Simulation summary

Experimentally, Ag3Sn (Cu3Ti type (oP8), Pmmn) has a resistivity of 12.5 μΩ cm. According to DFT-PBEsol, Ag3Sn (P63/mmc, No. 194) has a ρph(300 K) in the ab plane of 9.811 uOhm cm, a phonon resistivity ρph parallel to c at T = 300 K of 8.307 uOhm cm, an electron-phonon coupling constant λ of 0.311 and an electronic mean free path ℓ at 300 K of 14.14 nm.